{"compound": "clean rutile TiO2(110)", "system": "ordered monolayer of the thiol C11H24OS (R-SH → RS* + H*, R = 11-hydroxyundecyl, H* on a surface anion), 5.23 molecules per nm², 2 per cell", "method": "r²SCAN+rVV10 on rev-vdW-DF2 geometries", "remark": "this kind of calculation missed its lab check; sensitive to the slab's thickness; such changes were mostly too negative; not every molecule is bonded to the surface; protons moved, so the layer isn't quite the equation's product", "change in work function after coating, taken as the vacuum-level step with band bending neglected [eV]": 0.93}
{"compound": "unmodified AlN (10-10) surface", "system": "ordered monolayer of the phosphonic acid C11H25O4P (R-PO(OH)2 → RPO3H* + H*, R = 11-hydroxyundecyl, H* on a surface anion), 4.32 molecules per nm², 2 per cell", "method": "optB88-vdW on rev-vdW-DF2 geometries", "remark": "this kind of calculation missed its lab check; such changes were mostly too negative; protons moved, so the layer isn't quite the equation's product; the molecules pull a cation off the surface, and may etch it", "change in work function after coating, taken as the vacuum-level step with band bending neglected [eV]": -0.02}
{"compound": "bare NiAl(110)", "system": "ordered monolayer of the phosphonic acid C11H23O3P (R-PO(OH)2 → RPO3H* + ½ H2, R = undec-10-enyl), 4.33 molecules per nm², 1 per cell", "method": "rev-vdW-DF2", "remark": "this kind of calculation missed its lab check; such changes were mostly too negative", "overlayer-induced change in work function ΔW [eV]": -1.61}
{"compound": "bare rutile SnO2(110)", "system": "ordered monolayer of the phosphonic acid C11H23O3P (R-PO(OH)2 → RPO3H* + H*, R = undec-10-enyl, H* on a surface anion), 2.33 molecules per nm², 1 per cell", "method": "rev-vdW-DF2", "remark": "this kind of calculation missed its lab check; sensitive to the slab's thickness; such changes were mostly too negative; protons moved, so the layer isn't quite the equation's product", "change in work function after coating, taken as the vacuum-level step with band bending neglected [eV]": -1.15}
{"compound": "pristine Al(111)", "system": "ordered monolayer of the thiol C6HF5S (R-SH → RS* + ½ H2, R = pentafluorophenyl), 3.63 molecules per nm², 2 per cell", "method": "r²SCAN+rVV10 on rev-vdW-DF2 geometries", "remark": "this kind of calculation missed its lab check; such changes were mostly too negative; a thicker slab binds a little more weakly", "overlayer-induced change in work function ΔW [eV]": 0.78}
{"compound": "pristine Rh(111)", "system": "ordered monolayer of the phosphonic acid C10H6F17O3P (R-PO(OH)2 → RPO3* + H2, R = 1H,1H,2H,2H-perfluorodecyl), 2.68 molecules per nm², 1 per cell", "method": "rev-vdW-DF2", "remark": "this kind of calculation missed its lab check; such changes were mostly too negative", "overlayer-induced change in work function ΔW [eV]": 0.96}
{"compound": "bare tetragonal SrTiO3(001), TiO2-ended", "system": "ordered monolayer of the amine C6H7N (R-NH2 → RNH2*, R = phenyl), 3.3 molecules per nm², 1 per cell", "method": "optB88-vdW on rev-vdW-DF2 geometries", "remark": "this kind of calculation missed its lab check; such changes were mostly too negative", "change in work function after coating, taken as the vacuum-level step with band bending neglected [eV]": -1.48}
{"compound": "bare Ta(110)", "system": "ordered monolayer of the thiol C11H22S (R-SH → RS* + ½ H2, R = undec-10-enyl), 5.21 molecules per nm², 2 per cell", "method": "r²SCAN+rVV10 on rev-vdW-DF2 geometries", "remark": "this kind of calculation missed its lab check; such changes were mostly too negative", "overlayer-induced change in work function ΔW [eV]": -2.39}